DFT results

Pt4AlGe3 (Pm)
functional: HSE06
mean atomic volume: 16.0 Å^3/atom

MoWReS₅Te (Cm)
functional: LAK
calculated energy gap: 0.00 eV